| crystal | space group | system | expt. | functional | result |
|---|---|---|---|---|---|
| ordered Ge0.3Si0.7 | R3m, #160 | +0.8% biaxial strain in the (010) plane | Ge0.3Si0.7 (alloy, amorphous): optical gap 1.5 eV (film, hydrogenated amorphous alloy) | GFN1-xTB (tight binding) | calculated band gap 0.35 eV |
| Cr1 In1 Mn2 O5 | P63/mmc, #194 | - | - | PBE+U | largest spin moment on one atom 4.570 μB |